At the r²SCAN+rVV10 level, the reaction O-H* + BMe3 → O-BMe2* + CH4 (first ligand exchange) on α-cristobalite SiO2(101) slab with 4.9 single Si–OH groups per square nanometer of surface (periodic cell with a 1.63 nm² cross section) shows a length of the newly formed B–O bond in the product of 1.38 Å.